Crystal; Symmetry; Case; Functional; Remark; Result
monoclinic sodium yttrium pyrophosphate; P2₁; -; hybrid DFT (HSE06); -; "computed widest gap in the density of states around EF 7.154 eV; computed gap between the highest occupied and lowest unoccupied levels 7.154 eV"
LaAlGe; -; (110) film, about 8 Å thick; vdW-DF-cx; -; E_vac − EF 3.3 eV
Cs2VCl4Br2; I4/mmm; (100) surface, 11.0 Å film; DFT-PBEsol; -; "electronic DOS in a window of about ±0.2 eV centered on the Fermi energy 0.821 states/eV per atom; spin polarization near the Fermi level 100 %; largest on-site spin moment 1.099 μ_B"
rhombohedral SrCa₂Zn₉; R3̄m; -; DFT (r2SCAN); -; volume per atom 19 Å³/atom
trigonal Zr₄V₂C₃N₃; P3m1; neutral Va_N defect (next to 6 V), 36-atom host supercell; DFT (r2SCAN); -; "average nearest-neighbor outward relaxation at the defect site 0.251 angstrom; displacement d_max of the most displaced host atom 0.328 angstrom"
tetragonal Sr₂PdPt₃Sb₄; P4̄m2; -; DFT (r2SCAN); -; "lattice parameter along the a axis 4.708 angstrom; unit-cell edge length c 10.56 angstrom"
trigonal TiSnS₄; P3m1; neutral Sᵢ defect, 36-atom host supercell; HSE06+D3(BJ); -; "computed widest gap in the density of states around EF 0.810 eV; computed gap between the highest occupied and lowest unoccupied levels 0.810 eV"
monoclinic LaY₃Ru₄Pb₄Si₄; Cm; -; DFT-PBEsol; -; volume per atom 21 Å³/atom
cubic PtAg₃; Pm3̄m; In_Ag defect, 1 out of 24; DFT-PBEsol; -; energy of substitution -1.3 eV
(001) tetragonal MgTaGe surface; P4/nmm; d_slab = 14.0 Å; vdW-DF3-opt2; doubtful: it includes the strain energy of another functional's geometry; γ_surf 1.0 J/m^2
tetragonal CaAg₂SnS₄; I4̄2m; -; DFT-PBEsol; -; "C33 48.72 GPa; C44 14.04 GPa; Poisson's ratio (Hill) 0.420"
(100) orthorhombic FePd₃Cu surface; Cmcm; d_slab = 7.8 Å; HISS; -; net magnetization 0.8 μ_B/atom
Pb7SnS8; P4/mmm; As substituting for S (site 3 of 4), 1 in 16; DFT (r2SCAN); -; computed gap between the highest occupied and lowest unoccupied levels 0.000 eV
cubic Ba₂TiPbO₆; Fm3̄m; -; hybrid DFT (HSE06); -; "computed widest gap in the density of states around EF 2.906 eV; computed gap between the highest occupied and lowest unoccupied levels 2.906 eV"
rhombohedral Mg₂Cd₂S₃Se; R3m; -; DD-RSH-CAM; -; "computed widest gap in the density of states around EF 2.908 eV; computed gap between the highest occupied and lowest unoccupied levels 2.908 eV"
(110) tetragonal Nb₅Pd₄Au surface; P4/mmm; d_slab = 7.9 Å; hybrid DFT (HSE06); -; computed band gap Eg 0.0 eV
tetragonal AgIn₃As₂Te₂; P4̄m2; Ga_In defect (next to 2 As and 2 Te), 1 out of 12; DFT (r2SCAN); -; computed gap between the highest occupied and lowest unoccupied levels 0.000 eV
monoclinic InAlPAs; Cm; neutral In_Al defect (next to 1 As and 3 P), 36-atom supercell, elemental reference states; SevenNet-0 (machine-learned potential); -; defect formation enthalpy ΔHf 0.7 eV
Rh6Bi3Te8Se; P1; middle pair; SevenNet-l3i5 (machine-learned potential); doubtful; energy of the pair relative to the two isolated defects 0.052 eV
V2CS2; R-3m; Se substituting for S, 1 in 14; PET-OMAD-S (machine-learned potential); doubtful: it includes the strain energy of another functional's geometry; energy of substitution 0.3 eV
cubic Sr₃Ru₄Sn₄; I4̄3m; Pb_Sn defect, with 25% lead; DFT-PBEsol; -; electronic DOS in a window of about ±0.4 eV centered on the Fermi energy 0.710 states/eV per atom
cubic HfMnIrRh; F4̄3m; -; DFT (LDA); doubtful: it includes the strain energy of another functional's geometry; heat of formation -0.5 eV atom⁻¹
orthorhombic NbRh; Pmma; -; DFT (r2SCAN); -; heat of formation -0.5 eV atom⁻¹
BaRhAl6; P4/mmm; neutral Rh interstitial, 32-atom cell; DFT-PBEsol; -; electronic DOS in a window of about ±0.4 eV centered on the Fermi energy 0.394 states/eV per atom
trigonal Ga₇AlTeSe₇; P3m1; neutral Te_Se defect (site 7 of 7), 48-atom supercell, elemental reference states; r²SCAN+D4; -; defect formation enthalpy ΔHf 0.6 eV
hexagonal ScAuZn; P6̄2m; -; hybrid DFT (HSE06); -; electronic DOS in a window of about ±0.4 eV centered on the Fermi energy 0.526 states/eV per atom
anti-NiAs-type niobium nitride; -; Pb_Nb defect, 1 out of 18; rev-vdW-DF2; doubtful: it includes the strain energy of another functional's geometry; energy of substitution 6.8 eV
hexagonal Sc₄SnC₂Sb; P6̄m2; neutral v_Sb defect, 32-atom supercell, elemental reference states; hybrid DFT (HSE06); doubtful: it includes the strain energy of another functional's geometry; defect formation enthalpy ΔHf 1.7 eV
trigonal Cd₃Zn₃S₄Te₂; P3m1; Cl_Te defect (site 2 of 2), 1 out of 8; hybrid DFT (HSE06); doubtful: it includes the strain energy of another functional's geometry; energy of substitution 0.6 eV
(001) monoclinic CsAuSe₃ surface; C2/c; d_slab = 3.5 Å; hybrid DFT (HSE06); -; computed band gap Eg 2.7 eV
FeNi3P2; C2/c; (110) surface, 13.5 Å film; BEEF-vdW; -; computed band gap Eg 0.0 eV
monoclinic CsBe₂I₅; C2; neutral v_Be defect, 32-atom supercell, elemental reference states; DFT-PBEsol; -; defect formation enthalpy ΔHf 2.7 eV